Computed values

TaMo5 in Cmmm, +1% biaxial strain parallel to (001) by EAM (force field) -> V/N 16 A^3/atom
Ba2La4SO7 in R3m by GGA-PBEsol -> V/N 21 A^3/atom